Calculated properties

Crystal & Symmetry & System & lab value & Functional & Remark & Electron affinity [eV] \\
\hline
(11$\bar{2}$0)-oriented trigonal B$_{4}$N$_{2}$PAs surface & #156 & 5.9 Å film & - & PBE & doubtful: the cells may differ in a second way, such as a distortion that only some of them made, so their differences needn't come from the stated change & 3.9 \\
(100)-oriented orthorhombic MgZnO$_{2}$ surface & #31 & 9.9 Å film & - & PBE+D3(BJ) & - & 3.5 \\
(110)-oriented anatase titanium dioxide surface & #141 & 6.7 Å film & TiO2 (anatase, I41/amd): electron affinity = 3.9 eV & LAK & - & 4.1 \\
Ga2TeSe & - & sheet & - & r2SCAN & doubtful & 3.8 \\
RbFeCl3(10-10) surface & No. 194 & 12.2-Å-thick slab & - & r2SCAN & - & 3.8 \\
(11$\bar{2}$0)-oriented wurtzite gallium phosphide surface & #186 & 3.8 Å film & GaP (F-43m): electron affinity = 4 eV (300 K) & PBE & - & 3.7 \\
rutile SnO2 & P42/mnm & (110) surface, 10.1 Å film & SnO2 (P42/mnm): electron affinity = 4.45 eV & LDA & - & 6.9 \\
rutile GeO2 & P42/mnm & (100) surface, 11.0 Å film & - & RPBE & - & 5.9 \\